Calculated properties

According to DFT-r2SCAN, CmBO3 (Pnma) has an energy separation to the next valence band of the same spin of 0.62 eV.
According to r²SCAN shifted to the HSE06 gap, Cu<sub>3</sub>B<sub>7</sub>O<sub>13</sub>Br (F-43c, no. 219) has an energy at which direct absorption first reaches 10 per micrometre of 3.21 eV, a coefficient of direct absorption for 589 nm light of 0.00 per μm and a photovoltaic efficiency limit of a 0.5 μm film from direct optical transitions of 2.4 %.
At the DFT-r2SCAN level, TaRuAu (I4mm, no. 107) shows a R(450 nm) of 57 %, a R(550 nm) of 58 %, a R(633 nm) of 54 % and a R(650 nm) of 53 %.
At the DFT-r2SCAN level, CsGaSiO4 (P63) shows a hydrostatic pressure coefficient of the energy gap of 70.7 meV/GPa, a calculated V(dE_g/dV) of -4.91 eV, a calculated direct-gap volume deformation potential a<sub>V</sub> of -5.12 eV and a bulk modulus of 69.4 GPa.